Simulation summary

crystal & symmetry & functional & bulk modulus [GPa] \\
\hline
Fe$_{8}$Co$_{16}$Sn$_{7}$B & Fm$\bar{3}$m, no. 225 & DFT-PBEsol & 189 \\